We ran optB88-vdW//rev-vdW-DF2 on cleavage of hydrogen from surface-bound CH₂C(CH)CH₂, with CH₂C(C)CH₂ and H both staying adsorbed, on RuAl(100) terminated by aluminum (remark: not checked against measurements) and found that its reaction energy at infinite separation of the adsorbed species is 0.44 eV.
When the reaction cyclo[C(CH3)(NCH3)N(CH3)SiH]* → cyclo[C(CH3)(NCH3)N(CH3)Si]* + H* on Ir(111) is calculated with optB88-vdW//rev-vdW-DF2 (remark: not checked against measurements; a bond is so stretched that an adsorbate may be little more than its pieces), the reaction energy at infinite separation of the adsorbed species is -0.62 eV.
We ran rev-vdW-DF2//r²SCAN+rVV10 on the reaction Ru(dmbd)(CO)3 → Ru(dmbd)(CO)2* + CO (Ru(dmbd)(CO)3 = tricarbonyl(2,3-dimethylbutadiene)ruthenium) at a full inhibitor layer of (dimethylamino)trimethylsilane (bound by SiMe3(NMe2) + H* → SiC3H9* + C2H7N; 0.7 per nm²) on methylated amorphous SiO2 (a model of SiOCH), with 2.8 Si-CH3 and 1.4 OH per nm² (1.45 nm² cell) (remark: not checked against measurements; a product has no bond to the surface, and might desorb; one patch of a glass that a learned potential made; the slab may have a lower form) and found that its reaction energy to the adsorbed products, relative to the separated reactants is 1.17 eV and its reaction energy to the fully separated products, referenced to the separated reactants is 1.32 eV.
When the reaction [C2H3O2]* + Hf(OtBu)4 → OtBu* + [C2H3O2]Hf(OtBu)3* (Hf(OtBu)4 = tetrakis(tert-butoxo)hafnium) at a full inhibitor layer of acetic acid (bound by AcOH + OH* → C2H3O2* + H2O; 6.7 per nm²) on amorphous HfO₂ surface with an OH density of 6.7 nm⁻² (1.19 nm² cell) is calculated with r²SCAN+rVV10 (remark: not checked against measurements; one patch of a glass that a learned potential made; other bonds change too), the reaction energy to the adsorbed products, relative to the separated reactants is 0.79 eV.
When the reaction CH3NH2* → CH2NH2* + H* on Si-terminated tetragonal MoSi2(112) is calculated with optB88-vdW//rev-vdW-DF2 (remark: not checked against measurements), the reaction energy at infinite separation of the adsorbed species is 0.02 eV.
When the reaction CHC* → C2* + H* on Ni-terminated δ-Ni2Si(100) (axes b < a < c) is calculated with RPBE//rev-vdW-DF2 (remark: not checked against measurements), the reaction energy at infinite separation of the adsorbed species is 0.39 eV.
We ran ωB97M-V//r²SCAN+rVV10 on the reaction EtI → I* + C2H5* (EtI = iodoethane) on amorphous Al₂O₃ surface with an OH density of 7.2 nm⁻² (1.11 nm² cell) (remark: not checked against measurements; one patch of a glass that a learned potential made; other bonds change too; the slab has a lower form) and found that its ΔE, separated reactants → adsorbed products, annealed surface is -0.39 eV.
We ran rev-vdW-DF2 on the reaction Ti(C6H6)* → Ti(cyclo[CCHCHCHCHCH])* + H* on Si-terminated C49-TiSi2(021) (axes a < c < b) (remark: this method puts whole depositions too far uphill) and found that its reaction energy at infinite separation of the adsorbed species is 0.39 eV.
We ran r²SCAN+rVV10 on the reaction N-H* + HfCp2Cl2 → N-Hf(C5H5)Cl2* + CpH (HfCp2Cl2 = dichlorobis(cyclopentadienyl)hafnium) on amorphous Si3N4 with 4.3 NH2 and 4.3 NH per nm² (1.16 nm² cell) (remark: not checked against measurements; its edge-sharing tetrahedra may be unusually reactive; one patch of a glass that a learned potential made; the slab has a lower form) and found that its reaction energy to the adsorbed products, relative to the separated reactants is 0.29 eV, its reaction energy to the fully separated products, referenced to the separated reactants is 0.75 eV, its overall reaction energy, separated reactants to separated products (annealed surface) is 0.08 eV and its product desorption energy is 0.46 eV.
We ran r²SCAN+rVV10 on the reaction HfCl4 → HfCl3* + Cl* at a full inhibitor layer of acetylacetone (enol) (bound by Hacac → C5H7O2* + ½ H2; 3.4 per nm²), less one molecule per cell, on bare TiN(100) (1.78 nm² cell) (remark: not checked against measurements) and found that its reaction energy to the adsorbed products, relative to the separated reactants is -3.05 eV.
When the reaction Ru(Me-amd)2(CO)2* + O* → Ru(CH3NC(CH2)NCH3)(Me-amd)(CO)2* + OH* on Ru(10-11) (Me-amd: N,N'-dimethylacetamidinate) is calculated with rev-vdW-DF2 (remark: this method puts whole depositions too far uphill), the reaction energy at infinite separation of the adsorbed species is 0.06 eV.
We ran r²SCAN+rVV10//rev-vdW-DF2 on the reaction CO* → C* + O* on Si-terminated tetragonal WSi2(112) (remark: not checked against measurements; the surface itself rearranges) and found that its reaction energy at infinite separation of the adsorbed species is -0.95 eV.
When splitting of CH₂NH* into CH₂* + NH* on the mixed aluminum/scandium-terminated Al₃Sc(111) surface is calculated with rev-vdW-DF2 (remark: not checked against measurements), the reaction energy at infinite separation of the adsorbed species is -1.10 eV.
We ran RPBE//rev-vdW-DF2 on hydrogen transfer from adsorbed Si₂H₆ to the Si-terminated TiSi(210) surface (b < c < a setting) to form adsorbed SiH₃SiH₂ (remark: not checked against measurements; an adsorbate has partly split) and found that its reaction energy at infinite separation of the adsorbed species is -0.22 eV.
We ran rev-vdW-DF2//r²SCAN+rVV10 on the etch step *Sr + *OH + HF(g) → *Sr-F + H2O(g) (HF turning OH into H2O, with its F going to Sr) on hydroxylated tetragonal SrTiO3(001), SrO-ended, with 3.3 OH that bridge two Sr and 3.3 lattice OH per nm² (1.21 nm² cell) (remark: not checked against measurements; the surface is metastable, as it has a lower form) and found that its energy of the separated products relative to the separated reactants is -0.09 eV, its energy of the separated products relative to the separated reactants, at the most favourable site found is -0.75 eV and its reaction energy before product desorption, relative to the separated reactants is -1.31 eV.
We ran r²SCAN+rVV10//rev-vdW-DF2 on c-[C(CHCH₂)CHCH(O)CHCHCH]* + O* → c-[C(CCH₂)CHCH(O)CHCHCH]* + OH* on Mo(111) (remark: not checked against measurements) and found that its reaction energy at infinite separation of the adsorbed species is 0.74 eV.